Simulation summary

| Compound | System | Theory | Remark | Result |
|---|---|---|---|---|
| LaF3(0001) surface | ligand transfer F* + CCl4 → Cl* + CFCl3, which hands Cl to a top La atom (originally bonded to 9 F), 1.33 nm² cell | transition-state theory on rev-vdW-DF2//r²SCAN+rVV10 | r2SCAN+rVV10 missed its lab check on barriers; a lower path may exist; other bonds change too | log10 of the rate of passing over the activation barrier in s⁻¹ per available site, gas reactant at 1 Torr, 150 °C -12.3; log10 of the rate of passing over the activation barrier in s⁻¹ per available site, gas reactant at 1 Torr, 250 °C -9.4; log10 of the rate of passing over the activation barrier in s⁻¹ per available site, gas reactant at 1 Torr, 350 °C -7.5; log10 of the kinetic constant in s⁻¹ for the adsorbed molecule passing over the barrier at 150 °C -5.8; log10 of the kinetic constant in s⁻¹ for the adsorbed molecule passing over the barrier at 250 °C -2.1; log10 of the kinetic constant in s⁻¹ for the adsorbed molecule passing over the barrier at 350 °C 0.3 |
| diamond(111) fully terminated by H, one per top-layer C atom | etch step (*C)2CH2 + H(g) → (*C)CH3 + *C• (H• breaking the C-C back bond; once the site has reacted with 1 H2), 0.88 nm² cell | transition-state theory on HSE06-D3(BJ)//r²SCAN+rVV10 | this method missed its lab check on barriers; semilocal DFT tends to lower or remove radicals' barriers | log10 of the rate of passing over the activation barrier in s⁻¹ per available site, gas reactant at 1 Torr, 25 °C -13.6; log10 of the rate of passing over the activation barrier in s⁻¹ per available site, gas reactant at 1 Torr, 250 °C -5.6; log10 of the rate of passing over the activation barrier in s⁻¹ per available site, gas reactant at 1 Torr, 600 °C -1.3 |
| Si(111), with one H on each top Si atom | etch step (*Si)GeBr3 + HBr(g) → *SiH + GeBr4(g) (HBr breaking the last Ge-Si back bond), 1.15 nm² cell | transition-state theory on rev-vdW-DF2//r²SCAN+rVV10 | r2SCAN+rVV10 missed its lab check on barriers | log₁₀[r(1 Torr, 25 °C)/s⁻¹] for reaction from the gas phase (r per free site) -23.3; log₁₀[r(1 Torr, 250 °C)/s⁻¹] for reaction from the gas phase (r per free site) -12.0; log₁₀[r(1 Torr, 600 °C)/s⁻¹] for reaction from the gas phase (r per free site) -5.9; log base 10 of the per-second reaction rate constant of the adsorbed species at 25 °C -17.7; log base 10 of the per-second reaction rate constant of the adsorbed species at 250 °C -4.9; log base 10 of the per-second reaction rate constant of the adsorbed species at 600 °C 1.9 |
| clean AlAs(001) with the β form of the centred (4×4) reconstruction | reaction Al(CH3)3(g) → Al(CH3)2* + CH3* (dissociative adsorption) at the two atoms of one dimer (bare As and bare As), the dimer is the middle one of its block, 1.28 nm² cell | transition-state theory on RPBE//r²SCAN+rVV10 | r2SCAN+rVV10 missed its lab check on barriers | log10 of the pseudo-first-order rate constant (s⁻¹) for reaction of a free site with the gas at 1 Torr and 400 °C -12.9; log10 of the pseudo-first-order rate constant (s⁻¹) for reaction of a free site with the gas at 1 Torr and 550 °C -10.3; log10 of the pseudo-first-order rate constant (s⁻¹) for reaction of a free site with the gas at 1 Torr and 700 °C -8.5 |
| (101)-oriented alpha-cristobalite SiO2 with a silanol number of 4.9 OH/nm2 (all single silanols) | reaction O-H* + GaCl3 → O-GaCl2* + HCl (first ligand exchange), 1.63 nm² cell | transition-state theory on RPBE//r²SCAN+rVV10 | r2SCAN+rVV10 missed its lab check on barriers | log10 of the pseudo-first-order rate constant (s⁻¹) for reaction of a free site with the gas at 1 Torr and 300 °C -4.6; log10 of the pseudo-first-order rate constant (s⁻¹) for reaction of a free site with the gas at 1 Torr and 400 °C -3.8; base-10 log of the elementary-step rate constant, in s⁻¹, from the adsorbed initial state at 100 °C -0.3; base-10 log of the elementary-step rate constant, in s⁻¹, from the adsorbed initial state at 200 °C 2.4; base-10 log of the elementary-step rate constant, in s⁻¹, from the adsorbed initial state at 300 °C 4.1; base-10 log of the elementary-step rate constant, in s⁻¹, from the adsorbed initial state at 400 °C 5.3 |
| Ge(111):H (1 H per top Ge) | etch step (*Ge)SiH(OH)2 + HCl(g) → *GeH + SiHCl(OH)2(g) (HCl breaking the last Si-Ge back bond), 1.25 nm² cell | transition-state theory on r²SCAN+rVV10 | this method missed its lab check on barriers | log₁₀[r(1 Torr, 25 °C)/s⁻¹] for reaction from the gas phase (r per free site) -11.5; log₁₀[r(1 Torr, 250 °C)/s⁻¹] for reaction from the gas phase (r per free site) -5.7; log₁₀[r(1 Torr, 600 °C)/s⁻¹] for reaction from the gas phase (r per free site) -2.5; log base 10 of the per-second reaction rate constant of the adsorbed species at 25 °C -6.6; log base 10 of the per-second reaction rate constant of the adsorbed species at 250 °C 1.3; log base 10 of the per-second reaction rate constant of the adsorbed species at 600 °C 5.5 |
| clean Au(111) | reaction WF6 → WF5* + F* (dissociative adsorption), 1.16 nm² cell | transition-state theory on RPBE//r²SCAN+rVV10 | r2SCAN+rVV10 missed its lab check on barriers | log10 of the gas-surface reaction rate in s⁻¹ per free site at a reactant gas pressure of 1 Torr and 100 °C -41.2; log10 of the gas-surface reaction rate in s⁻¹ per free site at a reactant gas pressure of 1 Torr and 200 °C -32.1; log10 of the gas-surface reaction rate in s⁻¹ per free site at a reactant gas pressure of 1 Torr and 300 °C -26.1; log10 of the gas-surface reaction rate in s⁻¹ per free site at a reactant gas pressure of 1 Torr and 400 °C -21.9 |
| clean (110) surface of InSb | reaction Ga(CH3)3(g) → Ga(CH3)2* + CH3* (dissociative adsorption; Ga(CH3)2 goes to the Sb atom and CH3 to the In atom) at two bonded surface atoms (bare In and bare Sb), 1.80 nm² cell | transition-state theory on HSE06-D3(BJ)//r²SCAN+rVV10 | r2SCAN+rVV10 missed its lab check on barriers | log10 of the gas-surface reaction rate in s⁻¹ per free site at a reactant gas pressure of 1 Torr and 300 °C 3.7; log10 of the gas-surface reaction rate in s⁻¹ per free site at a reactant gas pressure of 1 Torr and 400 °C 3.1; log10 of the gas-surface reaction rate in s⁻¹ per free site at a reactant gas pressure of 1 Torr and 500 °C 2.7; log10[k(300 °C)/s⁻¹], starting from the adsorbed state 9.7; log10[k(400 °C)/s⁻¹], starting from the adsorbed state 10.1; log10[k(500 °C)/s⁻¹], starting from the adsorbed state 10.3 |
| clean (110) surface of NiAl | etch step CH3Cl(g) → CH3 (on 1 Al) + Cl (on 1 Al and 2 Ni) (CH3Cl breaking its C-Cl bond), 0.92 nm² cell | transition-state theory on RPBE//r²SCAN+rVV10 | not checked against measurements | log10 of the rate of passing over the activation barrier in s⁻¹ per available site, gas reactant at 1 Torr, 25 °C -14.7; log10 of the rate of passing over the activation barrier in s⁻¹ per available site, gas reactant at 1 Torr, 250 °C -6.9; log10 of the rate of passing over the activation barrier in s⁻¹ per available site, gas reactant at 1 Torr, 600 °C -2.5 |
| otherwise H-passivated 4H-SiC (11-20) surface | reaction SiH2(g) + CH3* → CH2(SiH3)* (insertion in a surface bond) at a surface Si atom, a neighbouring C bears H, 1.07 nm² cell | transition-state theory on HSE06-D3(BJ)//r²SCAN+rVV10 with a CCSD(T) cluster correction | not checked against measurements | log10 of the pseudo-first-order rate constant (s⁻¹) for reaction of a free site with the gas at 1 Torr and 1100 °C 0.9; log10 of the pseudo-first-order rate constant (s⁻¹) for reaction of a free site with the gas at 1 Torr and 1350 °C 1.4; log10 of the pseudo-first-order rate constant (s⁻¹) for reaction of a free site with the gas at 1 Torr and 1600 °C 1.7 |
| clean (110) surface of InP | reaction Zn(CH3)2(g) → ZnCH3* + CH3* (dissociative adsorption; ZnCH3 goes to the P atom and CH3 to the In atom) at two top atoms that face each other across a trough (bare In and bare P), 1.47 nm² cell | transition-state theory on rev-vdW-DF2//r²SCAN+rVV10 | r2SCAN+rVV10 missed its lab check on barriers | log10 of the gas-surface reaction rate in s⁻¹ per free site at a reactant gas pressure of 1 Torr and 550 °C 4.5; log10 of the gas-surface reaction rate in s⁻¹ per free site at a reactant gas pressure of 1 Torr and 700 °C 4.2; log10[k(400 °C)/s⁻¹], starting from the adsorbed state 12.1; log10[k(550 °C)/s⁻¹], starting from the adsorbed state 12.3 |
| β-Si3N4(0001) with 6.0 NH2 and 6.0 NH per nm² | reaction N-H* + SiCl4 → N-SiCl3* + HCl (first ligand exchange), 1.50 nm² cell | transition-state theory on ωB97M-V//r²SCAN+rVV10 | r2SCAN+rVV10 missed its lab check on barriers; a lower path may exist | log10 of the gas-surface reaction rate in s⁻¹ per free site at a reactant gas pressure of 1 Torr and 100 °C 2.6; log10 of the gas-surface reaction rate in s⁻¹ per free site at a reactant gas pressure of 1 Torr and 200 °C 2.2; log10 of the gas-surface reaction rate in s⁻¹ per free site at a reactant gas pressure of 1 Torr and 300 °C 2.0; log10 of the gas-surface reaction rate in s⁻¹ per free site at a reactant gas pressure of 1 Torr and 400 °C 1.9 |